Computed values

r2SCAN+rVV10 gives ordered In2Se2.5S0.5 [I-4m2, no. 119] a crystal density of 5.55 g/cc, a decomposition energy (negative if stable) of 17 meV atom⁻¹ and a cohesion energy of 3.39 eV atom⁻¹.